DFT results

* amorphous ternary oxide containing gallium and zinc in a mole ratio of 5 to 1, Ga atom (with a share of the trapped electrons; neighbours O at 1.90, 1.94 and 1.95 Å; H at 2.07 Å; nearest metal Ga at 2.57 Å; 1.61 Å from the defect) at an O vacancy holding one H (charge -1; as H on metal; the missing O was bonded to 3 Ga; nearest metals Ga at 1.6 Å, Ga at 1.7 Å, Ga at 2.2 Å, Ga at 3.2 Å and Ga at 3.3 Å): LAK on r2SCAN geometries (remark: such values missed their lab check; a learned potential made the glass; metals trap two of the electrons) quadrupole coupling C_Q of ⁷¹Ga -22.4 MHz, field-gradient asymmetry η 0.78
* amorphous Ga-Zn oxide (Ga:Zn = 1:1), Ga atom (bonded to 4 O; 3.47 Å from the defect) at interstitial H (charge -1; as H on metal; nearest metals Ga at 1.5 Å, Zn at 2.1 Å, Ga at 2.7 Å, Zn at 2.9 Å and Ga at 3.1 Å): HSE06 on r2SCAN geometries (remark: such values missed their lab check; a learned potential made the glass; usually not the lowest form at this charge; includes a lasting rearrangement of the glass) quadrupole coupling C_Q of ⁷¹Ga 14.3 MHz
* amorphous ternary oxide containing indium and gallium in a mole ratio of 1 to 5, Ga atom (bonded to 4 O; 3.69 Å from the defect) at an O vacancy (charge 0; the missing O was bonded to 3 Ga; nearest metals Ga at 1.5 Å, Ga at 1.6 Å, Ga at 2.3 Å, In at 3.5 Å and Ga at 3.7 Å): r²SCAN (remark: such values missed their lab check; a learned potential made the glass) quadrupole coupling C_Q of ⁷¹Ga -16.4 MHz, field-gradient asymmetry η 0.41
* amorphous In-Ga-Zn oxide (In:Ga:Zn = 1:3:6), Ga atom (bonded to 4 O at 1.82 to 1.93 Å), defect-free, quenched sample 7: LAK on r2SCAN geometries (remark: such values missed their lab check; a learned potential made the glass) quadrupole coupling C_Q of ⁷¹Ga 20.6 MHz
* amorphous Ga₂O₃, Ga atom (bonded to 5 O at 1.90 to 2.10 Å), defect-free, quenched sample 7: r2SCAN with semicore states (remark: such values missed their lab check; a learned potential made the glass) quadrupole coupling C_Q of ⁷¹Ga 20.6 MHz
* amorphous multicomponent oxide with In, Ga and Zn cations in a mole ratio of 1:4:1, Ga atom (bonded to 5 O; 3.39 Å from the defect) at interstitial H (charge +1; as a hydroxyl; nearest metals Ga at 2.3 Å, In at 2.8 Å, Ga at 3.0 Å, Zn at 3.1 Å and Ga at 3.2 Å): r²SCAN (remark: such values missed their lab check; a learned potential made the glass; includes a lasting rearrangement of the glass) quadrupole coupling C_Q of ⁷¹Ga -8.5 MHz, field-gradient asymmetry η 0.51
* amorphous ternary oxide containing indium and gallium in a mole ratio of 1 to 2, Ga atom (bonded to 5 O; to 4 O without the defect; 3.68 Å from the defect) at interstitial H (charge -1; as H on metal; nearest metals Ga at 1.8 Å, In at 2.1 Å, In at 2.4 Å, In at 3.3 Å and Ga at 3.5 Å): LAK on r2SCAN geometries (remark: such values missed their lab check; a learned potential made the glass; usually not the lowest form at this charge; includes a lasting rearrangement of the glass) quadrupole coupling C_Q of ⁷¹Ga 22.6 MHz
* non-crystalline InGaZnO₄ formed by cooling at 3 kelvin per picosecond, Ga atom (bonded to 4 O at 1.81 to 1.96 Å), defect-free, quenched sample 6: r2SCAN with semicore states (remark: such values missed their lab check; a learned potential made the glass) quadrupole coupling C_Q of ⁷¹Ga -28.9 MHz
* amorphous ternary oxide containing gallium and zinc in a mole ratio of 2 to 1, Ga atom (bonded to 5 O; 3.60 Å from the defect) at an O vacancy with one H 2.0 Å away (charge -1; as H on metal; the missing O was bonded to 2 Ga and 2 Zn; the metals nearest to the vacant site are Ga at 1.5 Å, Zn at 1.6 Å, Ga at 2.0 Å, Zn at 2.7 Å and Zn at 2.8 Å): LAK on r2SCAN geometries (remark: such values missed their lab check; a learned potential made the glass; metals trap two of the electrons) quadrupole coupling C_Q of ⁷¹Ga -6.7 MHz
* amorphous ternary oxide containing indium and gallium in a mole ratio of 2 to 1, Ga atom (bonded to 5 O at 1.84 to 2.05 Å), defect-free, quenched sample 8: r2SCAN with semicore states (remark: such values missed their lab check; a learned potential made the glass) quadrupole coupling C_Q of ⁷¹Ga -12.0 MHz
* amorphous multicomponent oxide with In, Ga and Zn cations in a mole ratio of 1:3:2, Ga atom (bonded to 4 O; 2.68 Å from the defect) at interstitial H (charge +1; as a hydroxyl; nearest metals Ga at 2.4 Å, In at 2.6 Å, Ga at 2.7 Å, Zn at 2.9 Å and Ga at 3.2 Å): r²SCAN (remark: such values missed their lab check; a learned potential made the glass) quadrupole coupling C_Q of ⁷¹Ga 13.0 MHz, field-gradient asymmetry η 0.81
* amorphous multicomponent oxide with In, Ga and Zn cations in a mole ratio of 2:3:1, Ga atom (bonded to 5 O at 1.87 to 2.10 Å), defect-free, quenched sample 8: r2SCAN with semicore states (remark: such values missed their lab check; a learned potential made the glass; the sign means little, as η is near 1) quadrupole coupling C_Q of ⁷¹Ga -15.1 MHz
* amorphous multicomponent oxide with In, Ga and Zn cations in a mole ratio of 2:1:3, Ga atom (bonded to 4 O at 1.83 to 1.88 Å), defect-free, quenched sample 3: r2SCAN with semicore states (remark: such values missed their lab check; a learned potential made the glass) quadrupole coupling C_Q of ⁷¹Ga 12.9 MHz
* amorphous ternary oxide containing gallium and zinc in a mole ratio of 1 to 2, Ga atom (bonded to 4 O at 1.83 to 1.87 Å) (the 3rd highest in coupling of 3 such), defect-free, quenched sample 5: LAK on r2SCAN geometries (remark: such values missed their lab check; a learned potential made the glass; the sign means little, as η is near 1) quadrupole coupling C_Q of ⁷¹Ga -8.7 MHz
* amorphous ternary oxide containing indium and gallium in a mole ratio of 3 to 1, Ga atom (bonded to 6 O at 1.93 to 2.16 Å), defect-free, quenched sample 8: LAK on r2SCAN geometries (remark: such values missed their lab check; a learned potential made the glass) quadrupole coupling C_Q of ⁷¹Ga 20.1 MHz
* amorphous In-Ga-Zn oxide (In:Ga:Zn = 3:2:1), Ga atom (bonded to 4 O; 3.39 Å from the defect) at an O vacancy (charge 0; the missing O was bonded to 1 Ga and 3 Zn; nearest metals Zn at 1.6 Å, Ga at 1.7 Å, Zn at 2.3 Å, Zn at 2.5 Å and In at 3.2 Å): HSE06 on r2SCAN geometries (remark: such values missed their lab check; a learned potential made the glass) quadrupole coupling C_Q of ⁷¹Ga 20.5 MHz